Ba<sub>2</sub>AuIn<sub>7</sub> (P-4m2) by LAK (remark: doubtful) -> density of states N(E) averaged over approximately E<sub>F</sub> ± 0.2 eV 0.342 states/eV per atom
Y<sub>2</sub>AuZn (Fm-3m) by BLYP -> density of states N(E) averaged over approximately E<sub>F</sub> ± 0.2 eV 0.738 states/eV per atom, average electron speed at the Fermi level 4.102 10⁵ m/s, G<sub>VRH</sub> 24.63 GPa, Young's modulus E in the Hill approximation 65.99 GPa, elastic constant C<sub>11</sub> 91.07 GPa, elastic constant C<sub>12</sub> 57.20 GPa
Hf<sub>2</sub>B<sub>3</sub>C (Imm2) by PBEsol -> density of states N(E) averaged over approximately E<sub>F</sub> ± 0.2 eV 0.282 states/eV per atom
Fe<sub>4</sub>CoSn<sub>2</sub> (R-3m) by LAK -> density of states N(E) averaged over approximately E<sub>F</sub> ± 0.2 eV 0.394 states/eV per atom, spin polarisation in the vicinity of the Fermi level -35.22 %, maximum atom-resolved spin moment 2.917 μ_B
RuRhCo<sub>2</sub>Al<sub>4</sub> (I4/mmm), (001) plane strained biaxially by -1.5% by LDA -> density of states N(E) averaged over approximately E<sub>F</sub> ± 0.2 eV 0.281 states/eV per atom
Al<sub>2</sub>B<sub>3</sub>As<sub>3</sub>Sb<sub>2</sub> (Imm2), uniaxially strained by +2% along [010] by HSE06 -> density of states N(E) averaged over approximately E<sub>F</sub> ± 0.2 eV 0.033 states/eV per atom
Ce<sub>2</sub>O<sub>2</sub>Cl<sub>5</sub> (Cmmm), -2.25% biaxial strain in (010), no Poisson relaxation by r2SCAN+D3(BJ)-ATM -> density of states N(E) averaged over approximately E<sub>F</sub> ± 0.2 eV 0.601 states/eV per atom, energy relative to the unstrained structure 12.89 meV atom⁻¹, avg. in-plane stress (+ = tension) -3.827 GPa
AlPt (P4/mmm) by SCAN+rVV10 -> density of states N(E) averaged over approximately E<sub>F</sub> ± 0.2 eV 0.312 states/eV per atom, average electron speed at the Fermi level 10.56 10⁵ m/s
Sn<sub>2</sub>Ge (Fm-3m) by r2SCAN -> density of states N(E) averaged over approximately E<sub>F</sub> ± 0.2 eV 0.409 states/eV per atom, average electron speed at the Fermi level 9.901 10⁵ m/s, elastic constant C<sub>11</sub> 48.47 GPa, elastic constant C<sub>12</sub> 46.66 GPa, elastic constant C<sub>44</sub> -4.93 GPa
WMo2Ni (P4/mmm) by LDA -> density of states N(E) averaged over approximately E<sub>F</sub> ± 0.2 eV 0.797 states/eV per atom, average electron speed at the Fermi level 5.280 10⁵ m/s
V<sub>3</sub>Pd<sub>2</sub>Pt (P4/mmm), uniaxially strained by +2.4% along [110] by LDA -> density of states N(E) averaged over approximately E<sub>F</sub> ± 0.2 eV 0.910 states/eV per atom
BaRu2Ge2 (Fddd), +3% biaxial strain in the (010) plane, other dimensions held by PBEsol -> density of states N(E) averaged over approximately E<sub>F</sub> ± 0.2 eV 0.303 states/eV per atom, energy relative to the unstrained structure 25.48 meV atom⁻¹, avg. in-plane stress (+ = tension) 6.143 GPa
CoAu<sub>2</sub>Al<sub>2</sub> (I4/mmm) by AM05 -> density of states N(E) averaged over approximately E<sub>F</sub> ± 0.2 eV 1.003 states/eV per atom, spin polarisation in the vicinity of the Fermi level -63.32 %, maximum atom-resolved spin moment 1.646 μ_B
HfZrTaS<sub>6</sub>, 2D form by r2SCAN-L -> density of states N(E) averaged over approximately E<sub>F</sub> ± 0.2 eV 0.354 states/eV per atom
AgCu<sub>4</sub>NiSn<sub>2</sub> (Pm) by WC -> density of states N(E) averaged over approximately E<sub>F</sub> ± 0.2 eV 0.391 states/eV per atom
Sn<sub>3</sub>SiO (Cmcm) by SCAN+rVV10 -> density of states N(E) averaged over approximately E<sub>F</sub> ± 0.2 eV 0.332 states/eV per atom